Computed values

1. Ga₅AlAs₆ (space group P31m), neutral Ga-site vacancy (VGa) (site 1 of 2), 36 atoms/cell: LDA calculated widest DOS gap near the Fermi level EF 0.389 eV, calculated energy separation between the highest filled and lowest empty states 0.000 eV
2. La₂AsTe (space group P4/mmm), (110) face, 12.5 Å thin film: r2SCAN+SOC (remark: doubtful) density of states within about 0.2 eV of the Fermi energy 0.371 states/eV per atom
3. Ir₅Rh₄Co (space group P4/mmm), Ag substituting for Ir (AgIr) (site 2 of 3), Ag doping level: 10%: r2SCAN a-axis lattice constant 2.704 angstrom, c 18.92 angstrom, average of the 12 shortest interatomic distances from the doping site 2.706 angstrom, per-atom volume change ΔV/V0 1.024 %
4. SrRuAgP (space group P4/nmm): HSE06 density of states within about 0.2 eV of the Fermi energy 0.335 states/eV per atom
5. ZrPtGe (space group Pnma), (010) face, 4.0 Å thin film: r2SCAN mean distance to the closest neighbouring atom 2.603 angstrom, distance between the top and bottom atomic planes of the slab 2.745 angstrom, minimum nearest-neighbour distance 2.559 angstrom
6. Au₃In (space group Pmmn), (001) face, 5.1 Å thin film: HSE06 calculated band-gap energy 0.00 eV
7. BaIr4Ge6 (space group I-42m), neutral Ge vacancy (site 2 of 2), 33-atom cell, from the pure elements: PBEsol (remark: doubtful) defect formation enthalpy ΔHf 1.26 eV
8. Y3Sn7 (space group Cmmm), (010) surface, 13.1 Å film: LDA WF 4.31 eV
9. Ti₅Mo₃ (space group P4/mmm), (110) face, 11.2 Å thin film: r2SCAN mean distance to the closest neighbouring atom 2.596 angstrom, distance between the top and bottom atomic planes of the slab 8.957 angstrom, minimum nearest-neighbour distance 2.554 angstrom
10. La₆Sn₃O₂ (space group I4/mmm), (101) face, 4.8 Å thin film: PBEsol density of states within about 0.2 eV of the Fermi energy 1.257 states/eV per atom
11. PbCd₂SeTe₂ (space group Cm), (010) face, 6.8 Å thin film: HSE06 mean distance to the closest neighbouring atom 2.754 angstrom, distance between the top and bottom atomic planes of the slab 5.124 angstrom, minimum nearest-neighbour distance 2.622 angstrom
12. Sc₈C₃O (space group R-3m), In substituting for Sc (InSc) (next to 3 C), 1 of 16 replaced: r2SCAN density of states within about 0.4 eV of the Fermi energy 0.626 states/eV per atom
13. Ba₂PoMnO₆ (space group Fm-3m), neutral Po-site vacancy (VPo), 40 atoms/cell: r2SCAN (remark: not the ground state; doubtful: the moment doesn't fit the electron count, so bands are partly filled on this k-mesh) net μ_spin per cell 9.828 Bohr magnetons, maximum local spin moment 2.807 Bohr magnetons
14. Tl₂O₂ClBr (space group Pmm2), two-dimensional crystal, 2 layers thick: HSE06+D3 calculated band-gap energy 1.74 eV
15. tetragonal scheelite BiVO4 (space group I41/a), Zr substituting for Bi, 1 in 4: HSE06 calculated energy separation between the highest filled and lowest empty states 1.800 eV, net μ_spin per cell 1 Bohr magnetons, maximum local spin moment 0.786 Bohr magnetons
16. ZrTa₂N (space group P4/nmm), C substituting for N (CN), 1 of 8 replaced: HSE06 density of states within about 0.4 eV of the Fermi energy 0.471 states/eV per atom
17. In₅As₂Sb₃ (space group Imm2), (010) face, 11.2 Å thin film: r2SCAN conduction band minimum below the vacuum level 4.23 eV
18. HfTaSe₂Te₂ (space group Cm): r2SCAN (remark: doubtful: it includes the strain energy of another functional's geometry) ΔHf -0.91 eV atom⁻¹
19. PdFe₄Ni₂ (space group P-1): BEEF-vdW net magnetization 1.78 μB per atom
20. Sc₂GaAl₃N₆ (space group P3m1), As substituting for N (AsN) (site 5 of 6), 1 of 24 replaced: PET-OMAD-S+D3(BJ) (machine-learned potential) ΔE_sub 6.62 eV
21. Re₃As₇ (space group Im-3m), Ge substituting for As (GeAs) (next to 1 As and 3 Re), 1 of 28 replaced: LDA (remark: doubtful: it includes the strain energy of another functional's geometry) ΔE_sub -0.62 eV
22. Cd₃S₂Te (space group P3m1), neutral Cd-on-Te antisite defect (CdTe), 24 atoms per supercell, pure elements as reference: SevenNet-0+D3(BJ) (machine-learned potential) defect formation enthalpy ΔHf 1.58 eV
23. Ba₄Bi₂O (space group P2₁/m), neutral Ba-site vacancy (VBa) (site 2 of 3), 28 atoms per supercell, pure elements as reference: r2SCAN (remark: doubtful: the cell, or its vacuum, may be too small for this result) defect formation enthalpy ΔHf 3.50 eV
24. Ga₇AlTe₃Se₅ (space group P3m1): r2SCAN+D3(BJ) calculated widest DOS gap near the Fermi level EF 0.994 eV, calculated energy separation between the highest filled and lowest empty states 0.994 eV